Computed values

formula	symmetry	case	theory	remark	surface energy [J/m²]
Hf4C3O (0001) surface	R-3m	-	r²SCAN	-	1.03
Ti3GeO8 (20-1) surface	P2/m	-	r²SCAN	-	0.83
Fe5Ir (110) surface	Cmmm	-	r²SCAN	-	2.59
Fe7Co	Im-3m	(110) surface	r²SCAN	-	2.56
digallium triselenide (Ga2Se3)	R-3m	(11-23) facet	r2SCAN+rVV10	perhaps lowered by a distortion	0.23
Cu2InBSe4 (100) surface	I-4	-	r²SCAN	-	0.62
CuZn3InS5 (011) surface	P1	-	r²SCAN	-	0.48
MnFe2Ge3 (010) surface	Cmmm	-	r²SCAN	-	1.33
ordered CdTe0.75Se0.25 (010) surface	Pmm2	-	r2SCAN+rVV10	-	0.38
barium cuprate (BaCuO2)	Cmcm	(101) facet	r²SCAN	-	0.59
ordered Zr0.5Ti1.5Ge (110) surface	I4mm	-	r²SCAN	-	1.80
Fe5Co4Ge (0001) surface	R-3m	-	r²SCAN	-	2.22
Ca2LaFe2GaO8 (100) surface	Pm	-	r²SCAN	may be polar	1.27
anticotunnite caesium selenide (011) surface	-	-	r2SCAN+rVV10	-	0.28
MgGa2SnN4 (100) surface	Pmn21	-	r²SCAN	-	1.80
Hf3O (10-10) surface	R-3c	-	r²SCAN	-	2.13
HfMoO4	Cmmm	(010) surface	r²SCAN	-	1.03
AlGeTe3 (10-13) surface	P-31m	-	r2SCAN+D4	-	0.21
HfNiSi (101) surface	Pnma	NSP calculation	r²SCAN	-	2.32
copper disulphide (CuS2)	Pa-3	(210) facet	r²SCAN	-	0.45
Zn2OS (110) surface	I-42d	-	r²SCAN	-	0.70
HfTaAlC (0001) surface	P-6m2	-	r²SCAN	-	2.10
Mn(BF4)F (001) surface	C2/c	-	r2SCAN+U	-	0.30
Ag5SbS4	Cc	(010) surface	r²SCAN	-	0.34
SrAg2Sn2 (103) surface	I4/mmm	-	r2SCAN+rVV10	-	0.76
CaYCo4	F-43m	(111) surface	r²SCAN	-	1.10
BaMg2Sn2 (114) surface	P4/nmm	-	r²SCAN	perhaps lowered by a distortion	0.66
Cu2CdGeTe3Se (001) surface	Cm	-	r²SCAN	may be polar	0.77
BaSr3Ti4O12 (100) surface	P4/mmm	-	r²SCAN	-	1.21
NbVInC (10-10) surface	P-3m1	-	PBEsol	-	1.93
BaAg2MnV2O8	P-3	(11-24) surface	r2SCAN+U	-	0.66
Sc6Fe2Al (100) surface	Immm	-	r²SCAN	-	1.40